Calculated properties

At the collision theory for hard spheres 5 Å across level, the gas-phase ligand exchange Cu(iPr-amd) + AlI3 → CuI + Al(iPr-amd)I2 (iPr-amd: N,N'-diisopropylacetamidinate) (remark: not checked against measurements; no saddle was found, and the real rate may be far lower; one step's saddle wasn't found in DFT; the pair may be trapped as a complex) shows a log10 of an upper bound on the rate constant in cm³ molecule⁻¹ s⁻¹ (100 °C, high-pressure limit) of -9.7, a log10 of an upper bound on the rate constant in cm³ molecule⁻¹ s⁻¹ (200 °C, high-pressure limit) of -9.7, a log10 of an upper bound on the rate constant in cm³ molecule⁻¹ s⁻¹ (300 °C, high-pressure limit) of -9.6 and a log10 of an upper bound on the rate constant in cm³ molecule⁻¹ s⁻¹ (400 °C, high-pressure limit) of -9.6.
At the collision theory for hard spheres 5 Å across level, Mo(CH₂CHCHCH₂)₂ + SiH₄ → MoH(CH₂CHCHCH₂)₂(SiH₃) (gas phase, oxidative addition) (remark: not checked against measurements; no saddle was found, and the real rate may be far lower; needs a change of spin, so may be far slower; another path, which needs no crossing of spins, may set the rate; may be far slower at low pressure) shows a log10 of an upper bound on the rate constant in cm³ molecule⁻¹ s⁻¹ (100 °C, singlet path, high-pressure limit) of -9.4, a log10 of an upper bound on the rate constant in cm³ molecule⁻¹ s⁻¹ (200 °C, singlet path, high-pressure limit) of -9.3, a log10 of an upper bound on the rate constant in cm³ molecule⁻¹ s⁻¹ (300 °C, singlet path, high-pressure limit) of -9.3 and a log10 of an upper bound on the rate constant in cm³ molecule⁻¹ s⁻¹ (400 °C, singlet path, high-pressure limit) of -9.2.